DFT results

ScZr$_2$C$_2$O$_2$ (space group R-3m), (11-26) slab / r2SCAN / surface energy γ 0.45 J/m²